| crystal | symmetry | theory | remark | heat of formation [eV per atom] |
|---|---|---|---|---|
| Al2LuCNO | R-3m | vdW-DF-cx | doubtful: it includes the strain energy of another functional's geometry | -1.72 |
| Sn4Ag3 | R-3m | r2SCAN | doubtful: it includes the strain energy of another functional's geometry | 0.21 |
| Cd3SeTe2 | I4/mmm | PBEsol | - | -0.31 |
| Ga3Al3Rh4Ir2 | Pmmm | r2SCAN+SOC | doubtful: it includes the strain energy of another functional's geometry | -0.86 |
| AgPd2Cd | Fm-3m | PET-OMat-S (machine-learned potential) | - | -0.27 |
| VTaCSe2 | P3m1 | r2SCAN+rVV10 | - | -0.84 |
| ordered Ba0.8Ca0.2O | I4/m | SCAN+rVV10 | - | -2.92 |
| Pt3Al5 | C2/m | PBEsol | - | -0.68 |